{"compound": "HCOOH* → HCOO* + H* on Ir(111) already carrying 7.8 × 10¹⁴ CO/cm²", "system": "surface cell area 1.03 nm²", "method": "rev-vdW-DF2", "remark": "not checked against measurements", "reaction energy at infinite separation of the adsorbed species [eV]": -0.52}
{"compound": "Zn(hfac)* → Zn* + hfac* over Cu(111), hfac being hexafluoroacetylacetonate", "system": "hfac: hexafluoroacetylacetonate", "method": "optB88-vdW//rev-vdW-DF2", "remark": "this method puts whole depositions too far uphill", "reaction energy at infinite separation of the adsorbed species [eV]": 0.75}
{"compound": "dissociation step N2H4(ad) → 2 NH2(ad) on Ru(10-15) initially covered with 1.8 × 10¹⁴ acac per cm²", "system": "1.69 nm² cell, acac: acetylacetonate", "method": "r2SCAN+rVV10//rev-vdW-DF2", "remark": "not checked against measurements", "reaction energy at infinite separation of the adsorbed species [eV]": -2.30}
{"compound": "surface-fluorinated β-Ga2O3(010), 11.6 F nm⁻²", "system": "ligand transfer F* + CH3COCl → Cl* + CH3COF, which hands Cl to a top Ga atom (originally bonded to 3 F and 2 O), 1.37 nm² surface cell", "method": "r2SCAN+rVV10", "remark": "not checked against measurements; the ligand ends on another atom; the surface is metastable, as it has a lower form", "reaction energy from the strongest-bound state located to the separated products [eV]": 1.14}
{"compound": "Hf(NH)Br3(ad) → Hf(HBr)NBr2(ad) on HfN(100) (Hf/N-terminated)", "method": "optB88-vdW//rev-vdW-DF2", "remark": "this method puts whole depositions too far uphill", "reaction energy at infinite separation of the adsorbed species [eV]": 3.12}
{"compound": "reaction Al(iPr-amd)Cl* → Al(iPr-amd)* + Cl* on Al-terminated Ni2Al3(10-11)", "system": "iPr-amd: N,N'-diisopropylacetamidinate", "method": "RPBE//rev-vdW-DF2", "remark": "this method puts whole depositions too far uphill", "reaction energy at infinite separation of the adsorbed species [eV]": 0.18}
{"compound": "amorphous ZrO2", "system": "reaction Zr-O + HBr → Zr-Br + H-O of one molecule with one Zr-O bond, lowest found in a search over such bonds", "method": "PBE0-D3(BJ) on r2SCAN+rVV10 geometries", "remark": "the same calculation in r2SCAN+rVV10 missed its lab check on reaction energies; a learned potential made the glass; the search is unsure in glasses with a metal; the attacked bond doesn't fully break", "reaction energy ΔE referenced to the isolated molecule and the bare glass, negative if favorable [eV]": -0.74}
{"compound": "elementary step Si2H6* → SiH3SiH2* + H* on δ-phase Ni2Si(100) in the b < a < c axis setting (Ni termination) with Si pre-adsorbed at 13.4 per nm²", "system": "surface cell area 1.05 nm²", "method": "r2SCAN+rVV10//rev-vdW-DF2", "remark": "not checked against measurements; the surface itself rearranges", "reaction energy at infinite separation of the adsorbed species [eV]": -1.94}
{"compound": "amorphous organosilicate dielectric (SiCOH) containing one -CH3 group per silicon atom (simulated as Si22C22O33H66)", "system": "reaction Si-CH3 + HBr → Si-Br + CH4 of one molecule with one Si-CH3 bond, one site picked for a low-lying TS, d(Si–C) = 1.84 Å, attacked Si bound to 3 O + 1 C, leaving C to 3 H + 1 Si, ∠Si–C–X = 111°, 111°, 112°", "method": "r2SCAN on r2SCAN+rVV10 geometries", "remark": "the same calculation in r2SCAN+rVV10 missed its lab check on reaction energies; the glass is a bond-switching model", "energy change on reaction (starting from the free gas and the empty glass, by-product lost to the gas phase, negative if energetically favoured) [eV]": -0.94}
{"compound": "decomposition of surface-bound CHCHCCH(O)CH2CH2CC to surface-bound CHCHCCH(O)CH2CHCC and hydrogen adatom on Rh(100)", "method": "r2SCAN+rVV10//rev-vdW-DF2", "remark": "not checked against measurements", "reaction energy at infinite separation of the adsorbed species [eV]": 0.46}
{"compound": "the reaction Al(CH3CH(CH2)CH3)2(Cp)* → Al(CH3CH(CH2)CH3)2* + (Cp)* on Al-terminated D023-ZrAl3(110)", "method": "rev-vdW-DF2", "remark": "this method puts whole depositions too far uphill", "reaction energy at infinite separation of the adsorbed species [eV]": -0.59}
{"compound": "otherwise bare Ge(001)-(2×1)", "system": "reaction SiH2CH3* → SiH2* + CH3* (decomposition of an adsorbed fragment; the group's CH3 moves to a surface Ge atom that is two bonds from its site, and its Si atom bonds to a surface Ge atom that is two bonds from its site) at the two atoms of one dimer (Ge-SiH2CH3 and Ge-H), 2.56 nm² surface cell", "method": "r2SCAN+rVV10", "remark": "not checked against measurements; the reference surface relaxed to a lower form", "reaction energy to the product at the most stable site found [eV]": -0.03}
{"compound": "SiH3Cl* dissociation into SiH2Cl* and H* on the Si-terminated (112) surface of tetragonal WSi2 with 12.1 preadsorbed F atoms per nm²", "system": "surface cell area 1.24 nm²", "method": "r2SCAN+rVV10//rev-vdW-DF2", "remark": "not checked against measurements; the surface itself rearranges; an adsorbed state may be short-lived; the layer rearranges into a higher form than its reference, and a lower one may exist; the layer has a lower arrangement that the search missed; the search may have missed a lower arrangement of the layer; may include a further rebuilding of the surface", "reaction energy at infinite separation of the adsorbed species [eV]": -0.54}
{"compound": "elementary step CH3NH* → CH2NH* + H* on the Al/Cu-terminated θ-CuAl2(101) surface", "method": "RPBE//rev-vdW-DF2", "remark": "not checked against measurements", "reaction energy at infinite separation of the adsorbed species [eV]": 0.71}
{"compound": "step Mo(CO)6* → Mo(CO)5* + CO* on the tetragonal polymorph of MoSi2, (110) facet, Mo/Si-terminated", "method": "optB88-vdW//rev-vdW-DF2", "remark": "this method puts whole depositions too far uphill; a pose with a barely broken bond is lower", "reaction energy at infinite separation of the adsorbed species [eV]": -2.34}
{"compound": "splitting of chemisorbed SiHBr into adsorbed SiH and a bromine adatom on Si-terminated Mo5Si3(110)", "method": "r2SCAN+rVV10//rev-vdW-DF2", "remark": "not checked against measurements", "reaction energy at infinite separation of the adsorbed species [eV]": -0.55}
{"compound": "CuCl(110) facet", "system": "ligand transfer Cl* + Hacnac → acnac* + HCl (acnac = 4-iminopent-2-en-2-olate), which hands acnac to a top Cu atom (originally bonded to 3 Cl), 1.60 nm² surface cell", "method": "HSE06-D3(BJ)//r2SCAN+rVV10", "remark": "not checked against measurements; the product has a lower form; the whole slab distorted, so it may not be the real surface", "net reaction energy including product desorption, relative to the separated reactants [eV]": 1.68}
{"compound": "clean (111) surface of Pt", "system": "reaction AlMe2* → AlMe* + Me* (further dissociation; following AlMe3 → AlMe2* + Me*; the grafted Al is bonded to three Pt of the surface), 1.07 nm² surface cell", "method": "RPBE//r2SCAN+rVV10", "remark": "not checked against measurements; a ligand had already left the adsorbed group, unlike in the equation; its electronic state is in doubt; the initial surface has a lower form; the starting fragment isn't quite the equation's; the starting surface has a lower form", "reaction energy (ΔE_rxn) [eV]": 1.05, "reaction energy to the product at the most stable site found [eV]": -0.09}
{"compound": "the reaction SiICH3* → CH3* + SiI* on Si-terminated HfSi(210) (axes b < c < a)", "method": "r2SCAN+rVV10//rev-vdW-DF2", "remark": "not checked against measurements", "reaction energy at infinite separation of the adsorbed species [eV]": 0.81}
{"compound": "β-Si3N4(0001) with 6.0 NH2 and 6.0 NH per nm²", "system": "reaction N-SiH2(NEt2)* + NH2 → N-SiH2(NH2)* + NEt2 (ligand's substitution by a radical; following N-H* + SiH2(NEt2)2 → N-SiH2(NEt2)* + HNEt2; the grafted Si is bonded to one NH of the surface), 1.50 nm² cell", "method": "HSE06-D3(BJ)//r2SCAN+rVV10 with a CCSD(T) cluster correction", "remark": "not checked against measurements", "overall reaction energy, from separated reactants to separated products [eV]": -0.41, "reaction energy from separated reactants to adsorbed products, before desorption [eV]": -0.72, "desorption energy E_des (gaseous product) [eV]": 0.31}
{"compound": "surface step Si3H8(ads) → SiH3SiH2(ads) + SiH3(ads) on Ni/Si-terminated NiSi(111) with a preadsorbed PF3 coverage of 2.6 nm⁻²", "system": "surface cell area 1.16 nm²", "method": "optB88-vdW//rev-vdW-DF2", "remark": "not checked against measurements; an adsorbed state may be short-lived", "reaction energy at infinite separation of the adsorbed species [eV]": -1.31}
{"compound": "porous carbon-doped oxide (SiCOH) with a methyl-to-silicon ratio of 2:3 (Si27C18O45H54 supercell)", "system": "reaction Si-CH3 + CH3OH → Si-OCH3 + CH4 of one molecule with one Si-CH3 bond, representative scissile bond of 1.83 Å, attacked Si center bearing 3 O and 1 C, departing C bearing 3 H and 1 Si, angled 110°, 110° and 112° from that bond", "method": "r2SCAN+rVV10", "remark": "this method missed its lab check on reaction energies; the glass is a bond-switching model", "energy change on reaction (starting from the free gas and the empty glass, by-product lost to the gas phase, negative if energetically favoured) [eV]": -1.22}
{"compound": "elementary step cyclo[C(CH3)(SiH)CHCHCHCH]* → cyclo[C(CH3)(Si)CHCHCHCH]* + H* on ZrSi2(021) with Si termination (lattice setting c < a < b)", "method": "RPBE//rev-vdW-DF2", "remark": "not checked against measurements", "reaction energy at infinite separation of the adsorbed species [eV]": -0.87}
{"compound": "surface reaction COH_ads → OH_ads + C_ads at the Al-terminated (100) surface of NiAl", "method": "RPBE//rev-vdW-DF2", "remark": "not checked against measurements", "reaction energy at infinite separation of the adsorbed species [eV]": -2.30}
{"compound": "reaction SiCH3* → CH3* + Si* on Si-terminated TaSi2(10-12) precovered with 11.8 Si per nm²", "system": "surface cell area 1.53 nm²", "method": "optB88-vdW//rev-vdW-DF2", "remark": "not checked against measurements; the surface itself rearranges", "reaction energy at infinite separation of the adsorbed species [eV]": -0.52}
{"compound": "otherwise clean GaAs(001) with the β2(2×4) reconstruction", "system": "reaction AsHC(CH3)3* → AsH* + H* + CH2C(CH3)2(g) (β-hydride elimination; the group's β H atom goes to a surface Ga atom that is two bonds from its site) at a threefold atom at the trench's edge and the dimer atom that it bears (Ga-AsHC(CH3)3 and As-H), 2.55 nm² surface cell", "method": "rev-vdW-DF2//r2SCAN+rVV10", "remark": "not checked against measurements; the reference surface relaxed to a lower form", "reaction energy ΔEr to the isolated products [eV]": 1.88, "energy of reaction to the adsorbed products (desorption not included) [eV]": 1.44, "desorption energy E_des (gaseous product) [eV]": 0.44}
{"compound": "α-cristobalite SiO2(101) with single silanols (one OH per surface Si) at 4.9 per nm²", "system": "reaction O-AlEt2* + O3 → O-AlEt(OOOEt)* (oxidant's insertion; following O-H* + AlEt3 → O-AlEt2* + C2H6; the grafted Al is bonded to one O and one OH of the surface), 1.63 nm² surface cell", "method": "rev-vdW-DF2//r2SCAN+rVV10", "remark": "not checked against measurements", "E(product) − E(separated reactants) [eV]": -3.56, "energy of the product at the best site found, relative to the separated reactants [eV]": -3.80}
{"compound": "reaction Al(CH3CH(CH2)CH3)2I* → Al(CH3CH(CH2)CH3)2* + I* on Al/Cu-terminated η2-CuAl(001) (axes b < c < a)", "method": "r2SCAN+rVV10//rev-vdW-DF2", "remark": "this method puts whole depositions too far uphill", "reaction energy at infinite separation of the adsorbed species [eV]": 0.11}
{"compound": "the reaction CCCCC* → CCCC* + C* on Al/Co-terminated CoAl(110)", "method": "optB88-vdW//rev-vdW-DF2", "remark": "not checked against measurements", "reaction energy at infinite separation of the adsorbed species [eV]": -0.29}
{"compound": "(110) face of rutile TiO2 without adsorbates", "system": "etch step *OH + *OH → *O + H2O(g) (H2O forming from OH and a neighbouring OH; once the site has reacted with 2 HCl), 1.15 nm² surface cell", "method": "rev-vdW-DF2//r2SCAN+rVV10", "remark": "not checked against measurements; other bonds change too; sensitive to the slab's thickness; the initial surface may have a lower form", "reaction energy to separated products at the most favourable site found [eV]": 1.35}
{"compound": "borophosphosilicate glass with three B and two P to 14 Si (modelled as Si28B6P4O75)", "system": "reaction B-O + HBr → B-Br + H-O of one molecule with one B-O bond, at one 1.38 Å bond picked as typical, with the attacked B bonded to 3 O, and the leaving O to 1 B and 1 P at an angle of 142° to the bond", "method": "rev-vdW-DF2 on r2SCAN+rVV10 geometries", "remark": "the same calculation in r2SCAN+rVV10 missed its lab check on reaction energies; the glass is a bond-switching model", "reaction energy ΔE referenced to the isolated molecule and the bare glass, negative if favorable [eV]": 0.92}
{"compound": "amorphous H12Si108 (a-Si:H, 10 at.% H)", "system": "reaction Si-Si + H2S → Si-SH + H-Si of one molecule with one Si-Si bond, minimum from a search over such bonds", "method": "r2SCAN+rVV10", "remark": "this method missed its lab check on reaction energies; a learned potential made the glass; some cells of the glass have a lower form; includes a settling of the glass itself", "reaction energy ΔE referenced to the isolated molecule and the bare glass, negative if favorable [eV]": -1.95}